Calculations on the reaction MoCpN(CO)* → MoN(CO)* + (Cp)* on Mo(110) with rev-vdW-DF2 (remark: this method missed its lab check; only an estimate, as no saddle converged) yield an activation barrier from the adsorbed reactant of 1.45 eV. With rev-vdW-DF2, we obtain for NHN(a) → NH(a) + N(a) on the Ru(10-15) facet (remark: this method missed its lab check) an activation barrier from the adsorbed reactant of 0.30 eV.